{"formula": "SiH(GeH3)(OH)–GeH3 + H2O (aqueous Si–Ge cleavage assisted by NH3, SiGe cluster model)", "case": "3 further explicit waters, etchant at 1 mol/L, associative path", "xc": "ωB97M-V/SMD//B3LYP-D4", "remark": "this method missed its lab check; in ωB97M-V/SMD it lies below a neighboring minimum, so is no barrier from that side", "ΔG(isolated reactants → transition state 2) for cleavage of the Si–Ge bond at 25 °C [kJ/mol]": 39.2}
{"formula": "HF2⁻-mediated aqueous cleavage, with NH4⁺, of the Si-Si bond of Si(OH)-Si at a cage corner, in a ten-atom silicon cluster model capped with H mimicking a (111) face", "case": "3 further explicit waters, etchant at 1 mol/L, its parts already together, associative path", "xc": "ωB97M-V/SMD//B3LYP-D4", "remark": "this method missed its lab check; no saddle was found, so a constrained structure stands in for it", "G_rel(TS2) for Si-Si scission and H transfer (T = 25 °C, isolated reactants = 0) [kJ/mol]": 66.9}